* a-InGaZnO4, O atom (bonded to 2 In, 1 Ga and 1 Zn; 3.58 Å from the defect) at an O vacancy (charge 0; the missing O was bonded to 1 In, 1 Ga and 1 Zn; nearest metals In at 1.8 Å, Zn at 1.9 Å, Ga at 2.3 Å, In at 2.9 Å and In at 3.5 Å): r²SCAN (remark: such values missed their lab check; a learned potential made the glass) quadrupole coupling C_Q of ¹⁷O -2.27 MHz, field-gradient asymmetry η 0.29